Calculated properties

Na1 O9 W3 (P-3m1, trigonal); r2SCAN; spin polarization of the current (negative for minority spin) 0.0 %; smallest principal plasma frequency 4.12 eV; maximum directional plasma frequency ωp,max 4.13 eV; resistivity–MFP product 23.0 10⁻¹⁶ Ω m²; ρ × λ (best axis) 22.9 10⁻¹⁶ Ω m²; highest ρλ among the transport axes 23.2 10⁻¹⁶ Ω m²
AgO (C2/m); r2SCAN; magnetization M 0.00 μ_B/atom
B2 NiAl (Pm-3m, cubic); r2SCAN; formation energy per atom -0.68 eV/atom [experiment: formation enthalpy = -118.4 kJ/mol]
β-TiCl3 (P6_3/mcm, hexagonal); r²SCAN, from the optical spectrum; ħω_p (Drude) 2.16 eV
Rh3 Si2 Y1 (Cmmm, orthorhombic); r²SCAN+rVV10; mean atomic volume 15.6 A^3/atom
B1 Be1 Nb2 P1 (P-6m2, hexagonal); r2SCAN; phonon-limited resistivity at 300 K along the most conductive direction (r2SCAN) 22.65 μΩ-cm; resistivity ratio of the least conductive to the most conductive direction at the r2SCAN level 1.63; phonon contribution to the resistivity at 77 K (Ziman formula, r2SCAN meta-GGA) 2.17 μΩ-cm; relative temperature coefficient of the electron-phonon resistivity, d(ln ρ)/dT, at 300 K 0.45 % per K; r2SCAN Drude scattering time τ at 300 K 29.2 fs; r2SCAN plasma frequency 2.34 eV
As2Te2Se (R-3m); vdW-DF-cx; magnetization M 0.00 μ_B/atom
As1 Li1 Sr1 (Pnma, orthorhombic); HSE06; magnetization M 0.00 μ_B/atom